First-principles data

crystal & symmetry & system & functional & remark & theoretical band gap E$_{g}$ [eV] \\
\hline
Cs4InP4V & I222 & applied [010]–[100] shear of +6.75% & r²SCAN0 & doubtful: the step to a band edge, which was taken from another method's bands, may not hold here & 2.2 \\